r2SCAN+rVV10 gives SnCl4 adsorbed on amorphous HfO2 with 6.7 OH per nm² (1.19 nm² cell) (remark: one patch of a glass that a learned potential made) a closest approach of the molecule's Sn to any surface O atom of 2.11 angstrom, a closest approach of the molecule's Cl to any surface Hf atom of 2.77 angstrom, a closest approach of the molecule's Cl to any surface H atom of 2.21 angstrom, a largest Sn-Cl bond stretch on adsorption of 8 % and a total Bader charge of the adsorbed molecule of -0.17 e.